The recoil ejection of SiF from the surface of α-cristobalite SiO2(101) slab bearing 4.9 fluorine atoms per square nanometer (outward momentum normal to the surface imparted to the entire SiF moiety, attached via 3 Si–O bonds with its Si lying 1.45 Å beneath the topmost atom, 1.63 nm² simulation cell, 0 K) was studied in r2SCAN+rVV10 on r2SCAN geometries (remark: not checked against measurements), where its frozen-geometry removal energy E_rem of neutral SiF equals 16.32 eV.

The recoil ejection of SiH from the surface of Si(110):H (1 H on each outermost Si) (kick 25° from the outward normal at a random open azimuth to the group SiH as a whole, which has 3 Si-Si bonds to the surface and whose Si lies 1.22 Å below the highest atom, 1.25 nm² cell at 0 K) was studied in r2SCAN (remark: this method missed its lab check on differences between elements' cohesive energies), where its frozen-geometry removal energy E_rem of neutral SiH equals 7.30 eV.

The recoil ejection of SiCl3 from the surface of H-passivated Si0.5Ge0.5(100)-2×1 (one H on every dimer atom) after an uptake of 4.9 HCl/nm² (SiCl3 recoiling as a unit along the outward normal, bound to the surface by 1 Si–Ge bond, its Si initially 1.18 Å below the uppermost atom, 1.22 nm² supercell at 0 K) was studied in HSE06 on r2SCAN geometries (remark: not checked against measurements), where its frozen-geometry removal energy E_rem of neutral SiCl3 equals 2.67 eV.